First-principles data

formula; space group; theory; average of the 8 shortest interatomic distances from the Al site [Å]
NbAlO4; P2/c; DFT-r2SCAN; 2.180